At the r2SCAN+rVV10 level, Ba₂ScGaSe₅ (Cmc2₁) shows a hole effective mass along [010] of 0.65 m_0, a hole mass parallel to the c-axis of 1.8 m_0 and a m*_h,a of 2.2 m_0.
According to r2SCAN+rVV10, NH4PO3 (P212121) has a hole effective mass along [010] of 9.5 m_0, a m*_h,a of 14 m_0 and a hole mass parallel to the c-axis of 41 m_0.